DFT results

formula & case & method & remark & result \\
\hline
bare cubic TaN(100), distorted & tris(acetylacetonato)ruthenium adsorbed, 1.54 nm² cell & r2SCAN+rVV10 & crowded by its periodic images; the adsorbed molecule has a nearly broken bond; the ideal slab's distortion is peculiar to this cell & closest approach of the molecule's O to any surface Ta atom 1.90 Å; closest approach of the molecule's C to any surface Ta atom 2.30 Å; closest approach of the molecule's Ru to any surface N atom 2.13 Å; largest relative Ru–O bond length change (elongation) in the adsorbed molecule 148 %; q$_{Bader}$ of the adsorbed molecule -2.73 e \\
a-Ta$_2$O$_5$ with a surface OH coverage of 4.7 per nm² & H2O adsorbed on a full inhibitor layer of ethanol (bound by EtOH + OH* → C2H5O* + H2O; 4.7 per nm²), in-plane cell area 1.27 nm² & r2SCAN+rVV10 & one patch of a glass that a learned potential made; the slab has a lower form & closest approach of the molecule's O to any surface Ta atom 2.40 Å; closest approach of the molecule's H to any surface O atom 1.98 Å; q$_{Bader}$ of the adsorbed molecule 0.03 e \\